DFT results

Compound  System  Functional  Remark  E$_{TS}$ − E(separated reactants) [eV]  Transition-state energy relative to the adsorbed state [eV]  Reaction energy to the adsorbed products, relative to the separated reactants [eV]  E(separated products) − E(separated reactants) [eV]
a-SiO$_2$ (4.1 OH/nm²)  reaction O-[C8H11O2Si]* + HfCl4 → O-HfCl3* + [C8H11O2Si]Cl at a full inhibitor layer of trimethoxy(phenyl)silane (bound by SiPh(OMe)3 + H* → SiC8H11O2* + CH4O; 2.1 per nm²), 1.45 nm² supercell  optB88-vdW//r2SCAN+rVV10  not checked against measurements; one patch of a glass that a learned potential made; the slab has a lower form  1.10  2.48  0.14  1.10